With r²SCAN shifted to the HSE06 gap, we obtain for Ca3Si4P6 (space group P21/m, monoclinic) a static refractive index n(0) of 3.05, an ε_∞ of 9.29, an optical constant n at 589 nm of 3.52, a Δn(λ → ∞) of 0.167, a Δn(589 nm) of 0.286 and an absorption threshold for vertical transitions at α = 1 μm⁻¹ of 2.02 eV.
With DFT (r2SCAN), we obtain for LuMn2Ge2 (space group I4/mmm, tetragonal) a density of states at the Fermi level of 0.62 per eV per atom.
Calculations on CaAgUSe4 (space group Imma, orthorhombic) with r²SCAN+rVV10 yield an Ag–Se nearest-neighbor distance of 2.63 angstrom, a U–Se nearest-neighbor distance of 2.69 angstrom and a Ca–Se nearest-neighbor distance of 2.90 angstrom.
In experiments on Na2Mn(NH2)4 (P21/c), the density is 1.86 g/cm³ (single crystal, monoclinic, direct density measurement). With DFT (r2SCAN), we obtain for Na2Mn(NH2)4 (space group P21/c, monoclinic) a hull distance of 8 meV per atom, a cohesion energy of 3.28 eV per atom and a theoretical density of 1.96 g/cm³.